At the DFT (r2SCAN) level, HfCuSi (P6_3/mmc) shows a bulk modulus of 154 GPa.

At the r2SCAN-L level, SeS (selenium monosulfide) (C2) shows a hole mass (harmonic mean over directions) of 0.986 m_e.

At the hybrid DFT (HSE06) level, MgSnSi2O6 (R-3) (remark: doubtful: it includes the strain energy of another functional's geometry) shows a formation energy of -2.41 eV per atom.

At the DFT (PBEsol) level, MgPt5Al4 (P4/mmm) shows a formation energy of -0.95 eV per atom.

According to DFT (r2SCAN), EuAuTeF (P4/nmm) has an elastic constant C13 of 50.63 GPa, an elastic constant C33 of 61.60 GPa, an elastic constant C44 of 5.07 GPa, a largest spin moment on one atom of 6.822 μB, a Poisson's ratio (Hill average) of 0.417 and a longitudinal speed of sound in a polycrystal of 2.777 km/s.

At the TASK level, SnZn4Se5 (I-4m2) shows a hole mass (harmonic mean over directions) of 1.002 m_e.

At the DFT (r2SCAN) level, SrLi2Au2Al2 (R-3m) (at the lattice parameters of SrMg2Au2Al2) shows a calculated band gap of 0.00 eV.

According to hybrid DFT (HSE06), Al2PbZrO6 (R3) has a calculated band gap of 4.33 eV.